Simulation summary

| compound | symmetry | system | method | remark | result |
|---|---|---|---|---|---|
| phosphorus segregated at the Ir(111)∥TiN(001) coincidence interface | - | Γ = 1/1.02 atoms/nm², 16:11 interface supercell, twisted by 4.3°, TiN lattice strained 3.6% and 0.3% | DFT-r2SCAN | not checked against measurements; an idealized interface, with no sites tried inside the TiN | ΔE_seg^s, bulk Ir substitutional site → Ir fracture surface (negative if segregation is favored) -3.59 eV |
| sinoite (disilicon dinitride oxide) | - | Ni_Si, charge +1, spin 5/2, about C1 symmetry, nucleus: N with 2 Si at 1.75 Å and 1 Ni at 1.89 Å, 1.89 Å from the atom with the most spin, mean of 2 alike | r²SCAN on HSE06 geometries | in a test radical the isotropic part was over 25% off the all-electron value | isotropic part of the nitrogen-14 hyperfine tensor 15.7 MHz; nitrogen-14 anisotropic hyperfine parameter (A∥ − a)/2 4.85 MHz |
| fragmentation of acac* into CH3C(O)CHC(CH2)O* and H* on the Al-terminated (10-11) surface of Ni2Al3 | - | acac: acetylacetonate | optB88-vdW//rev-vdW-DF2 | not checked against measurements | energy of reaction with all species adsorbed separately -0.70 eV |
| β-trisilicon tetranitride | P6_3/m, #176 | Fe_i, neutral defect with 2 unpaired electrons | PBEsol (partly with r²SCAN force constants) + T-matrix | not checked against measurements; leaves out scattering by the defect's spin or reorientation; this method makes the pure crystal's conductivity far too high; rough, as an atom is too loosely held to be harmonic | lowest resonant phonon-scattering frequency, sharp or broad, from the scattering phase shifts 1.4 THz |
| amorphous InGaZnO4 with 6.9 OH per nm² | - | N atom (in C12H33N4Zr; bonded to 2 C and Zr, and to Ga of the surface) of reacted Zr(NEtMe)4 (turned into C12H33N4Zr (with H from the slab, on Ga and O)), coverage 0.43 per nm² | r²SCAN on r²SCAN+rVV10 geometries | one small patch, and a learned potential made the glass; the surface is metastable, as it has a lower form; other products may be lower | ground-state partial charge on N from Bader analysis -1.26 e; N Bader charge (core-hole state, incl. hole charge) -1.19 e; Bader electrons gained by the adsorbate upon core-hole creation (overestimates the charge transfer) 0.26 |
| trigonal Pd2Al3 | P-3m1, #164 | cleavage along the (11-20) plane, D5_13-type, Pd/Al termination on both fracture surfaces, cut across a 2.11 Å interplanar gap | RPBE on rescaled r²SCAN geometries | not checked against measurements | relaxed work of separation W_sep in the 1×1 surface cell (both surfaces combined) 2.40 J/m2; rigid decohesion energy (sum over both surfaces, no relaxation) 2.47 J/m2; ideal cleavage strength (rigid separation, estimated at the opening where the r2SCAN stress peaks) 17.2 GPa |
| wurtzite AlN | P63mc | Au on Al's site, charge +1, spin 3/2, about C3v symmetry, nucleus: Au with 4 N at 2.11 to 2.12 Å, part of the defect and with the most spin | r²SCAN on HSE06 geometries | transition-metal guests' couplings missed their lab check; the orbital term is left out, and may be large | ¹⁹⁷Au Fermi contact term a_iso -109 MHz; ¹⁹⁷Au anisotropic hyperfine coupling b (A∥ = a + 2b) -0.39 MHz |
| reaction Al(C2H5)3* → Al(C2H5)2* + C2H5* on Al-terminated γ-TiAl(110) precovered with 8.8 Cl per nm² | - | 1.37 nm² surface supercell | RPBE//rev-vdW-DF2 | the surface itself rearranges; the layer rearranges into a lower form than its reference; an adsorbed state may be short-lived; counts from the reactant's rearranged layer; the top may be too high, as its layer is in a higher form than the reactant's; the search may have missed a lower arrangement of the layer; may include a further rebuilding of the surface; the layer is metastable; the reactant is unbound in this method, so this means little | activation energy (Ea) relative to the adsorbed reactant state 0.53 eV |
| hexagonal lanthanum(III) oxide | P-3m1, #164 | Ge_La-O_i pair, charge +2, spin 1/2, about C1 symmetry, nucleus: O with 1 O at 1.32 Å and 5 La at 2.61 to 3.20 Å, 1.32 Å from the atom with the most spin | DFT-HSE06 | - | ¹⁷O A_iso -33.5 MHz; ¹⁷O anisotropic HFCC A_aniso (A∥ = A_iso + 2A_aniso) -65.8 MHz; electric quadrupole interaction constant eQV_zz/h of O-17 -14.2 MHz; asymmetry parameter of the electric-field-gradient (EFG) tensor 0.89; net unpaired spin inside the atomic Voronoi polyhedron 0.364 electrons; PAW-sphere s spin population of the atom 0.006 electrons |
| Al3Sc | Pm-3m | free-standing 0.47 nm thick (111) film, 2 atomic layers, 300 K, current along [1-21] | DFT-r2SCAN | not checked against measurements | ballistic conductance per unit width for a Fermi level shift of +0.2 eV 4.95 G₀/nm |
| hydroxylated monoclinic HfO2(-111), with 2.3 terminal OH, 2.3 bridging OH and 2.3 H2O per nm² | - | O atom (bonded to C, and to Hf of the surface) of intact adsorbed acetic acid, coverage 0.76 per nm² | HSE06 ΔSCF on r²SCAN+rVV10 geometries | not checked against measurements; at best metastable, as a reacted form is lower | O 1s core-electron binding energy shift (ΔCEBE) relative to O bound to C in an isolated AcOH molecule -0.75 eV |
| H diffusion along the (21-31) twin boundary in hcp Ru | - | - | RPBE | the same calculation in r2SCAN missed its lab check | segregation energy referenced to the solute's lowest-energy site in bulk Ru (negative values favor segregation) -0.37 eV |
| O vacancy near the interface of an amorphous Al2O3 layer on a MoS2 monolayer | - | 6.2 Å into the amorphous Al2O3 from interface 1, total charge 0, reaction: the O vacancy + H2 → 2 H on its cations | HISS | one path at one site in one model; may include a change elsewhere in the stack; not checked against measurements | energy of the initial state with respect to the neutral site plus free H2 0.79 eV; energy of the final state with respect to the neutral site plus free H2 -2.22 eV |
| orthorhombic titanium disilicide | Cmcm, #63 | vacancy-assisted gallium migration, Si-site substitution plus Si vacancy, a < c < b cell convention, element-rich limits at the elemental phases or spontaneous vacancy onset, ignoring other compounds | DFT-r2SCAN | this method missed its lab check; diffusion in real samples may be far faster | activation energy of diffusion with equilibrium vacancies, Ti-rich 0.94 eV; activation energy of diffusion with equilibrium vacancies, Si-rich 1.65 eV |
| Si3Ge:P (host space group P-4m2, [P] = 1.9×10²⁰ cm⁻³, 0.521% of Si sites) | - | ordered alloy, neutral dopant array, 4 Si nearest neighbours, unrelaxed cell (undoped r2SCAN lattice), site symmetry -42m, SOC off | TASK on r²SCAN geometries | the same calculation in HSE06 missed its lab check; another form is close in energy, and other methods may prefer it; the sampled k-points may miss some valleys | electron optical effective mass (undoped host, same electron concentration, jellium background) 0.445 m₀; unscreened ħω_p (undoped host, same electron count, jellium background) 0.764 eV |
| clean (110) surface of InAs | - | reaction NH3 → NH2* + H* (dissociative adsorption), surface cell area 1.57 nm² | transition-state theory on ωB97M-V//r²SCAN+rVV10 | r2SCAN+rVV10 missed its lab check on barriers | log10 of the number of barrier crossings per second per free site from the gas at 1 Torr, 300 °C -6.1; log10 of the number of barrier crossings per second per free site from the gas at 1 Torr, 400 °C -4.7; log10 of the rate constant in s⁻¹ from the adsorbed state at 100 °C -14.8; log10 of the rate constant in s⁻¹ from the adsorbed state at 200 °C -8.9; log10 of the rate constant in s⁻¹ from the adsorbed state at 300 °C -5.1; log10 of the rate constant in s⁻¹ from the adsorbed state at 400 °C -2.3 |